Calculated properties

Calculations on tricarbonyl(trimethylenemethane)ruthenium adsorbed on a full inhibitor layer of trichloro(propyl)silane (bound by Si(nPr)Cl3 → SiC3H7Cl* + 2 Cl*; 1.3 per nm²), less one molecule per cell, on bare Ru(0001) surface (cell footprint 1.57 nm²) with r2SCAN+rVV10 yield a shortest distance from the molecule's Ru to the surface's Ru of 2.66 Å, a shortest distance from the molecule's C to the surface's Ru of 1.97 Å, a height of the precursor's Ru above the undisturbed layer's top heavy atom of -1.2 Å and a net Bader charge of the adsorbed molecule of -1.07 e.